## Rh2BaSe4 (#59)
HSE results
theoretical min. direct gap: 1.76 eV
theoretical band gap with SOC: 1.59 eV

## olivine-type SnCa2S4, substitutional Na on the Ca site
the study of a defect (r²SCAN+rVV10, against HSE06's band edges, with one trapped carrier's self-interaction removed) results
defect formation enthalpy at mid-gap EF under the growth conditions most favourable to the defect: 0.34 eV

## ZnKCsPH (#36)
r²SCAN results
theoretical Eg: 1.24 eV

## Li6O2Te (#227), (111) facet
r²SCAN results
surface energy γ: 0.62 J m-2